Computed values

ThTe2I2 (C2/m), sheet, 3 layers by HSE → electron affinity (EA) 4.19 eV